Calculated properties

1. Ta8Zn in I4/mmm, #139, (1 1 0) slab, slab thickness = 13.6 Å: r2SCAN surface energy σ 2.73 J/m2
2. Pd6ZnIn5 in C2/m, #12: MACE-MPA-0 (machine-learned potential) (remark: without LO-TO splitting) maximum zone-center phonon frequency (no LO-TO splitting) 165 cm⁻¹
3. Ca3Cu2Al7 in C2/m, (100) surface, 9.0 Å film: HSE06 (remark: doubtful: it includes the strain energy of another functional's geometry) surface energy σ 1.01 J/m2
4. 2H-molybdenum(IV) telluride in P63/mmc, #194, substitutional lead impurity at the molybdenum site, 1 in every 8 substituted: r²SCAN+rVV10 (remark: doubtful) ΔE_sub 3.52 eV
5. Li3CeSb2 in P-3m1, #164, substitutional mercury impurity at the lithium site (7-fold site), 1 in every 27 substituted: r²SCAN+SOC (remark: doubtful: the moment doesn't fit the electron count, so bands are partly filled on this k-mesh) total spin magnetic moment of the cell 9.184 μ_B, highest spin moment of any atom 1.005 μ_B, maximum on-site orbital magnetic moment (absolute value) 0.208 μ_B
6. Cr3GaHfSe8 in R3m, #160, neutral selenium vacancy (next to 3 Cr), 26 atoms/cell: PBEsol+DMFT largest local d moment surviving at long times in the paramagnet 3.760 μ_B, maximum instantaneous local moment of a d shell 3.904 μ_B
7. TiCoNiCu in P4mm, #99, (1 1 0) slab, slab thickness = 4.2 Å: mBEEF (remark: doubtful: it includes the strain energy of another functional's geometry) surface energy σ 1.85 J/m2
8. CoTcCl6 in P-31m, #162: PBEsol+DMFT largest local d moment surviving at long times in the paramagnet 2.833 μ_B, maximum instantaneous local moment of a d shell 2.973 μ_B
9. W2Rh3Zn in P4/mmm, #123, (1 1 0) slab, slab thickness = 3.9 Å: PBEsol electron work function 4.77 eV
10. wolframite-type magnesium molybdate: r2SCAN a-axis length 4.682 angstrom, cell length b 5.694 angstrom, c lattice constant 4.888 angstrom, β (conventional cell) 90.03 degrees
11. Y6SiS5 in C2/m, #12, substitutional indium impurity at the yttrium site (site 1 of 2), 1 in every 18 substituted: r2SCAN near-Fermi-level density of states (DOS, window half-width ≈ 0.4 eV) 0.331 states/eV per atom
12. Pt3AuZn4 in P4/mmm, #123, (1 1 0) slab, slab thickness = 4.0 Å: PBEsol surface energy σ 1.65 J/m2
13. HfZr3S8 in P2/m, #10, freestanding sheet, number of layers: 2: rev-vdW-DF2 electron affinity (EA) 5.47 eV
14. CoMg3In in P4/mmm, #123: HSE06 E_form 0.30 eV/atom
15. Fr2KFeF6 in Fm-3m, #225, substitutional silver impurity at the potassium site, 1 in every 4 substituted: PBEsol total spin magnetic moment of the cell 20 μ_B, highest spin moment of any atom 4.142 μ_B
16. Zr3Co4Ge2Si2 in Immm, #71, neutral silicon vacancy, 33-site supercell, all Δμ = 0 relative to the elemental phases: HSE06 (remark: doubtful: it includes the strain energy of another functional's geometry) ΔE_f 4.55 eV
17. Mg2ZrPt3 in P-3m1, #164, substitutional indium impurity at the magnesium site (site 3 of 3), 1 in every 12 substituted: vdW-DF2 near-Fermi-level density of states (DOS, window half-width ≈ 0.4 eV) 0.492 states/eV per atom
18. rock-salt scandium monoselenide in Fm-3m, #225, substitutional rhenium impurity at the scandium site, 1 in every 16 substituted: SOGGA11 near-Fermi-level density of states (DOS, window half-width ≈ 0.4 eV) 0.593 states/eV per atom
19. Ca2IrPd3Ga4 in P-4m2, #115: r2SCAN near-Fermi-level density of states (DOS, window half-width ≈ 0.4 eV) 0.401 states/eV per atom
20. HfAuZn4 in P6/mmm, #191, (11-20) slab, slab thickness = 8.6 Å: HISS calculated E_gap 0.00 eV
21. La4Zn2O in I4/mmm, #139, (0 0 1) slab, slab thickness = 7.3 Å: r2SCAN calculated E_gap 0.00 eV
22. Ba3SnCl2 in Immm: PET-OMat-S (machine-learned potential) (remark: without LO-TO splitting) maximum zone-center phonon frequency (no LO-TO splitting) 120 cm⁻¹
23. silver tetrathioarsenate (Ag3AsS4) in Pmn21, #31, substitutional antimony impurity at the silver site (site 1 of 2), 1 in every 12 substituted: r2SCAN average nearest-neighbor distance at the 4-coordinate dopant site 2.695 angstrom, per-atom volume change ΔV/V_0 0.698 %
24. Y2ZrCo2 in Immm, #71, (1 0 0) slab, slab thickness = 7.5 Å: HSE06 calculated E_gap 0.00 eV
25. CoNi4Si10 in C2/m, #12, substitutional antimony impurity at the silicon site (site 1 of 5), 1 in every 30 substituted: PBEsol ΔE_sub 1.98 eV
26. TaNb3Rh12 in Im-3m, #229: MACE-MPA-0 (machine-learned potential) compression modulus 271 GPa
27. Mg4RhAu2Ag in R-3m, Sn substituting for Mg (next to 3 Ag, 4 Au, 6 Mg and 1 Rh), 1 in 16: HSE06 near-Fermi-level density of states (DOS, window half-width ≈ 0.4 eV) 0.249 states/eV per atom
28. chalcopyrite zinc germanium diarsenide, substitutional tellurium impurity at the arsenic site, 1 in every 16 substituted: TASK calculated largest gap near E_F 0.913 eV, calculated gap between the highest occupied and lowest unoccupied levels 0.000 eV [expt.: undoped ZnGeAs2 (I-42d): band gap 1.15 eV]
29. SrRhF6 in R-3m, #166, neutral fluorine vacancy, 24 atoms/cell: PBEsol near-Fermi-level density of states (DOS, window half-width ≈ 0.4 eV) 0.640 states/eV per atom, spin polarisation in the vicinity of the Fermi level -42.84 %, total spin magnetic moment of the cell 2 μ_B, highest spin moment of any atom 0.489 μ_B
30. Nb4W3 in R-3m, #166, (0001) slab, slab thickness = 6.5 Å: PBEsol+DMFT largest local d moment surviving at long times in the paramagnet 0.173 μ_B, maximum instantaneous local moment of a d shell 1.731 μ_B, m*/m_band 1.058
31. Ca3Zn4 in C2/m, Li substituting for Zn (8-fold site), 1 in 20: r2SCAN a-axis length 5.974 angstrom, cell length b 19.28 angstrom, c lattice constant 4.022 angstrom, average nearest-neighbor distance at the 2-coordinate dopant site 2.648 angstrom, per-atom volume change ΔV/V_0 1.122 %
32. 6H hexagonal perovskite Ba3SrTa2O9, neutral strontium-on-tantalum antisite defect, 30 atoms/cell: LAK total spin magnetic moment of the cell 3 μ_B, highest spin moment of any atom 0.843 μ_B